{"formula": "NbCu₂Pt", "sg": "P4/mmm", "xc": "PBEsol", "bulk modulus [GPa]": 194}
{"formula": "MgZn₃S₂Se₂", "sg": "P3m1", "xc": "M11-L", "computed smallest direct gap [eV]": 2.012}
{"formula": "SrIrCuZn", "sg": "R3m", "xc": "PBEsol", "formation energy [eV/atom]": -0.2}
{"formula": "Lu₂TiO₅", "sg": "C2/c", "xc": "r2SCAN", "volume [Å³/atom]": 13}